DFT results

transition-state theory on rev-vdW-DF2//r2SCAN+rVV10 predicts that the reaction [CHO2]* + Ru(tmm)(CO)3 → [CHO2]Ru(tmm)(CO)2* + CO (Ru(tmm)(CO)3 = tricarbonyl(trimethylenemethane)ruthenium) at a full inhibitor layer of HCOOH (bound by HCOOH → CHO2* + ½ H2; 6.7 per nm²), less one molecule per cell, on Cu(111) (clean surface) (1.48 nm² cell, gas at 10 Pa) (remark: not checked against measurements; with estimated vibrations) has a log10(r_net / s⁻¹) per site at 150 °C, competing reactions neglected of -13.7, a log10(r_net / s⁻¹) per site at 250 °C, competing reactions neglected of -11.3 and a log10(r_net / s⁻¹) per site at 350 °C, competing reactions neglected of -9.6.